According to r²SCAN+rVV10, MnSbTe (P3m1) has a mean Bader basin volume (Mn) of 13.2 Å³, a mean Bader basin volume (Sb) of 30.2 Å³ and a mean Bader basin volume (Te) of 31.8 Å³.

At the r2SCAN meta-GGA level, CaLaCu2Si2 (P-3m1) shows a mean Bader basin volume (Ca) of 14.0 Å³, a mean Bader basin volume (La) of 22.2 Å³, a mean Bader basin volume (Cu) of 18.9 Å³ and a mean Bader basin volume (Si) of 25.2 Å³.

At the r2SCAN meta-GGA level, Co2Ni8Pd (C2/m) shows a mean Bader basin volume (Co) of 10.4 Å³, a mean Bader basin volume (Ni) of 10.7 Å³ and a mean Bader basin volume (Pd) of 14.5 Å³.

At the r²SCAN+rVV10 level, Cs₂Hg₂PtBr₈ (C2/m) shows a mean Bader basin volume (Cs) of 36.7 Å³, a mean Bader basin volume (Hg) of 24.4 Å³, a mean Bader basin volume (Pt) of 24.1 Å³ and a mean Bader basin volume (Br) of 35.5 Å³.

At the r2SCAN meta-GGA level, C15 ZrV₂ shows a mean Bader basin volume (Zr) of 16.8 Å³ and a mean Bader basin volume (V) of 17.1 Å³.

At the r²SCAN+rVV10 level, K₂MnHf₃S₈ (R3m) shows a mean Bader basin volume (K) of 22.5 Å³, a mean Bader basin volume (Mn) of 11.4 Å³, a mean Bader basin volume (Hf) of 12.1 Å³ and a mean Bader basin volume (S) of 30.7 Å³.

According to r2SCAN meta-GGA, Y₄Mg₃Al (R3̄m) has a mean Bader basin volume (Y) of 21.7 Å³, a mean Bader basin volume (Mg) of 27.3 Å³ and a mean Bader basin volume (Al) of 42.6 Å³.

At the r2SCAN meta-GGA level, Sr3Pd8In (R3m) shows a mean Bader basin volume (Sr) of 17.3 Å³, a mean Bader basin volume (Pd) of 20.1 Å³ and a mean Bader basin volume (In) of 21.3 Å³.

At the r2SCAN meta-GGA level, Sr₂CuAg₄Al₅ (Amm2) shows a mean Bader basin volume (Sr) of 20.5 Å³, a mean Bader basin volume (Cu) of 20.6 Å³, a mean Bader basin volume (Ag) of 28.7 Å³ and a mean Bader basin volume (Al) of 14.0 Å³.

At the r2SCAN meta-GGA level, Y5NbRu6 (Immm) shows a mean Bader basin volume (Y) of 14.1 Å³, a mean Bader basin volume (Nb) of 14.6 Å³ and a mean Bader basin volume (Ru) of 23.5 Å³.

At the r²SCAN+U level, CsBaCrO₄ (P2₁/m) shows a mean Bader basin volume (Cs) of 37.4 Å³, a mean Bader basin volume (Ba) of 24.9 Å³, a mean Bader basin volume (Cr) of 7.7 Å³ and a mean Bader basin volume (O) of 18.2 Å³.

At the r2SCAN meta-GGA level, Ba₄(HF₂)(PF₆)₃F₄ (P1̄) shows a mean Bader basin volume (Ba) of 24.4 Å³, a mean Bader basin volume (P) of 2.1 Å³, a mean Bader basin volume (H) of 0.9 Å³ and a mean Bader basin volume (F) of 14.1 Å³.

At the r2SCAN meta-GGA level, VMnNi₆ (P4/mmm) shows a mean Bader basin volume (V) of 9.0 Å³, a mean Bader basin volume (Mn) of 10.2 Å³ and a mean Bader basin volume (Ni) of 11.5 Å³.

At the r²SCAN+rVV10 level, C₁₂H₁₀ClF₃O₃ (P1̄) shows a mean Bader basin volume (C) of 8.8 Å³, a mean Bader basin volume (H) of 6.3 Å³, a mean Bader basin volume (O) of 15.0 Å³, a mean Bader basin volume (Cl) of 28.2 Å³ and a mean Bader basin volume (F) of 15.0 Å³.

According to r2SCAN meta-GGA, Pt₂AuIn₂ (P4/mbm) has a mean Bader basin volume (Pt) of 20.4 Å³, a mean Bader basin volume (Au) of 21.6 Å³ and a mean Bader basin volume (In) of 15.2 Å³.

According to r2SCAN meta-GGA, NdNiGe₃ (Cmmm) has a mean Bader basin volume (Nd) of 19.5 Å³, a mean Bader basin volume (Ni) of 14.1 Å³ and a mean Bader basin volume (Ge) of 19.9 Å³.

According to r2SCAN meta-GGA, Bi₄O₅F₂ (P2₁) has a mean Bader basin volume (Bi) of 21.0 Å³, a mean Bader basin volume (O) of 13.3 Å³ and a mean Bader basin volume (F) of 16.1 Å³.

According to r2SCAN meta-GGA, Ba₄Pt₉In₁₃ (P6̄m2) has a mean Bader basin volume (Ba) of 26.1 Å³, a mean Bader basin volume (Pt) of 26.9 Å³ and a mean Bader basin volume (In) of 20.3 Å³.

At the r²SCAN+rVV10 level, RbLaMnS3 (Cmcm) shows a mean Bader basin volume (Rb) of 28.7 Å³, a mean Bader basin volume (La) of 21.1 Å³, a mean Bader basin volume (Mn) of 13.6 Å³ and a mean Bader basin volume (S) of 35.1 Å³.

At the r2SCAN meta-GGA level, CoPd₂ (C2/m) shows a mean Bader basin volume (Co) of 10.6 Å³ and a mean Bader basin volume (Pd) of 15.5 Å³.

At the r2SCAN meta-GGA level, ThPd₂Si₂ (I4/mmm) shows a mean Bader basin volume (Th) of 21.4 Å³, a mean Bader basin volume (Pd) of 18.4 Å³ and a mean Bader basin volume (Si) of 15.6 Å³.

At the r²SCAN+rVV10 level, Ca₃PCl₃ (Pm3̄m) shows a mean Bader basin volume (Ca) of 13.6 Å³, a mean Bader basin volume (P) of 38.5 Å³ and a mean Bader basin volume (Cl) of 33.4 Å³.

At the r2SCAN meta-GGA level, Ca2Rh3Si (P63/mmc) shows a mean Bader basin volume (Ca) of 12.4 Å³, a mean Bader basin volume (Rh) of 21.1 Å³ and a mean Bader basin volume (Si) of 14.4 Å³.

According to r²SCAN+U+rVV10, VS₂F₅ (P1) has a mean Bader basin volume (V) of 6.7 Å³, a mean Bader basin volume (S) of 22.4 Å³ and a mean Bader basin volume (F) of 14.7 Å³.